First-principles data

With DFT (PBEsol), we obtain for ReRh5Ni2 (No. 139) (P = 8 GPa) a volume of 12.6 Å³ per atom.
Calculations on MgPb4S2Se3 (No. 160) with r2SCAN meta-GGA yield a mean electron effective mass of 0.69 electron masses.
With CHGNet 0.3.0 (machine-learned potential), we obtain for SrMoF6 (No. 148) a volume of 20.8 Å³ per atom.
Calculations on IrCu4Al5 (P4/mmm) with HSEsol yield a calculated band gap of 0.00 eV.
With r2SCAN+rVV10, we obtain for Sc6SnTe4S (C2/m) a density of states within about 0.4 eV of the Fermi level of 0.525 states/eV per atom.
With r2SCAN meta-GGA, we obtain for Ir2Ga5 (No. 15) a volume of 16.2 Å³ per atom.
Calculations on BaIr2Cd5 (No. 71) with BEEF-vdW yield a density of states within about 0.2 eV of the Fermi level of 0.452 states/eV per atom.
With WC, we obtain for TaTi2Cr4Mo (Pmmm) a density of states within about 0.2 eV of the Fermi level of 1.151 states/eV per atom.